First-principles data

GeSi3C3Sn (Pm) | WC | DOS near EF (about ±0.2 eV): 0.106 states/eV per atom
fluorite-type lutetium dihydride | DFT (r2SCAN) | DOS near EF (about ±0.2 eV): 0.181 states/eV per atom | mean magnitude of the group velocity on the Fermi surface: 7.690 10⁵ m/s | GH: 70.31 GPa | Young's modulus (Voigt–Reuss–Hill average): 170.0 GPa | C11: 165.7 GPa | C12: 63.15 GPa
TaNbRe2 (C2/m) | SCAN | DOS near EF (about ±0.2 eV): 0.509 states/eV per atom | mean magnitude of the group velocity on the Fermi surface: 6.736 10⁵ m/s
NaZnSb (sodium zinc antimonide) (P4/nmm) | DFT (PBEsol) | DOS near EF (about ±0.2 eV): 0.109 states/eV per atom